| crystal | theory | remark | result |
|---|---|---|---|
| cubic NbO(100) with a fcc Ag(110) overlayer, fit 2 | r2SCAN+rVV10 | - | ideal work of separation 2.45 J/m2; shortest interatomic distance across the interface 2.71 Å; junction contact potential 0.884 eV |
| Fm-3m YB12(110) on R-3c Cr2O3(01-12) | r2SCAN+rVV10 with HSE06 band edges | this method failed a lab check: a barrier's change between two metals on one substrate | electron Schottky barrier 1.59 eV; hole Schottky barrier 2.96 eV |
| Sr₀.₅Ca₀.₅SnO₃/YGa₀.₂₅In₀.₇₅O₃ heterojunction (substrate: PbSnO₃(001)) | a dielectric-dependent hybrid with spin–orbit coupling | this method failed a lab check: barrier for electrons | conduction band step from the first layer to the second layer 1.32 eV |
| KNbO₃/SrHfO₃ heterojunction (substrate: KNbO₃(001)) | a dielectric-dependent hybrid with spin–orbit coupling | this method failed a lab check: barrier for electrons | conduction band step from the first layer to the second layer 3.05 eV |
| trigonal HfS₂(0001)/wurtz-stannite Cu₂ZnSiS₄(010) interface | r2SCAN+rVV10 with HSE06 band edges | - | valence band step from the substrate to the film -0.827 eV; conduction band step from the substrate to the film -1.68 eV |
| P63mc CuI(11-20) on Ia-3 Lu2O3(100) | r2SCAN+rVV10 with HSE06 band edges | - | valence band step from the substrate to the film 1.77 eV; conduction band step from the substrate to the film -1.35 eV |
| orthorhombic LaYO₃(110) with a trigonal Ta₂C(10-10) overlayer | r2SCAN+rVV10 | - | shortest interatomic distance across the interface 1.97 Å; interface dipole Δ 2.82 eV |
| cubic TiN(100) contact on tetragonal InGaAs₂(001) [zincblende (100)] | r2SCAN+rVV10 with HSE06 band edges | this method failed a lab check: a barrier's change between two metals on one substrate | electron Schottky barrier -0.0752 eV; hole Schottky barrier 0.634 eV |
| single-layer PtSe₂ on a Hf(10-10) electrode | r2SCAN+rVV10 with HSE06 band edges | the sheet didn't stay whole; this method failed a lab check: a barrier's change between two contacts, against spectra | electron Schottky barrier 1.68 eV; hole Schottky barrier 0.0621 eV |
| tetragonal CuBSe₂(101) with a hexagonal WS₂(0001) overlayer | r2SCAN+rVV10 | - | ideal work of separation 0.382 J/m2; shortest interatomic distance across the interface 2.27 Å; interface dipole Δ -0.283 eV |
| Au(001) on YF3(010) (β-YF3 structure) | r2SCAN+rVV10 | - | equilibrium interfacial distance d_0 2.70 Å |
| orthorhombic NdGaO₃(100) with a monoclinic La₂Si₂O₇(011) overlayer | r2SCAN+rVV10 | - | ideal work of separation 1.31 J/m2; shortest interatomic distance across the interface 2.38 Å; interface dipole Δ -2.97 eV |
| single-layer BiOI on a TaS₂ electrode | r2SCAN+rVV10 | - | unrelaxed interfacial cleavage energy 0.253 J/m2; monolayer–substrate separation 3.42 Å; WF of the contact 6.11 eV; vacuum level shift on adding the 2D layer -0.149 eV |
| cubic RbH(100) with a cubic SrS(100) overlayer | r2SCAN+rVV10 | - | ideal work of separation 0.602 J/m2; shortest interatomic distance across the interface 2.83 Å; interface dipole Δ 1.82 eV |
| tetragonal HgCdTe₂(001) [zincblende (100)]/orthorhombic Ca₂Ge(100) interface | r2SCAN+rVV10 with HSE06 band edges | - | valence band step from the substrate to the film -1.07 eV; conduction band step from the substrate to the film -1.33 eV |
| Co(0001) on HfO2(111) (baddeleyite structure) | r2SCAN+rVV10 | this method failed a lab check: a work of adhesion's change between two substrates | ideal work of separation 1.30 J/m2; min(W_sep, 2γ_metal) 1.30 J/m2; contact angle (CA) 119 ° |